Relaxed structures from a DFT study of the gas-phase protolysis Ta(CH3O)5 + HI → Ta(CH3O)4I + CH3OH

They can include metastable forms and fragments. Learned potentials proposed many of the starting structures.

A free molecule (4 C, 12 H, 1 I, 4 O and 1 Ta atoms, singlet), relaxed in ωB97X-D3(BJ):
22
pbc="F F F"
Ta 0.149 0.099 0.139
C 0.68 -0.239 -2.85
H -0.125 -0.66 -3.474
H 1.24 0.5 -3.445
H 1.361 -1.05 -2.543
O 0.117 0.402 -1.723
C -1.211 2.874 1.026
H -2.121 2.832 1.648
H -0.368 3.223 1.648
H -1.374 3.592 0.205
O -0.926 1.61 0.503
C -2.525 -0.983 1.137
H -2.831 0.075 1.179
H -3.165 -1.515 0.414
H -2.659 -1.44 2.13
O -1.173 -1.103 0.748
C 2.64 -1.929 0.304
H 3.236 -1.325 1.009
H 2.412 -2.903 0.767
H 3.233 -2.099 -0.611
O 1.452 -1.261 -0.01
I 1.955 1.299 1.798

The products' complex (5 C, 16 H, 1 I, 5 O and 1 Ta atoms, singlet), relaxed in ωB97X-D3(BJ):
28
pbc="F F F"
Ta 0.15 -0.365 0.28
C -0.544 2.831 0.36
H 0.552 2.878 0.375
H -0.917 2.813 1.394
H -0.953 3.698 -0.181
O -0.897 1.622 -0.33
C 2.211 0.926 -1.578
H 1.745 0.325 -2.377
H 2.02 1.993 -1.784
H 3.301 0.759 -1.59
O 1.696 0.575 -0.318
C -0.293 0.623 3.296
H 0.156 -0.082 4.017
H -1.388 0.487 3.307
H -0.05 1.652 3.615
O 0.214 0.382 2.017
C 0.715 -3.37 0.22
H 1.652 -3.906 0.439
H -0.126 -3.913 0.683
H 0.559 -3.339 -0.872
O 0.784 -2.068 0.751
C -1.269 -1.018 -2.515
H -2.235 -1.357 -2.102
H -1.425 -0.058 -3.037
H -0.909 -1.761 -3.246
O -0.333 -0.866 -1.488
I -2.574 -0.891 0.867
H -1.842 1.431 -0.204
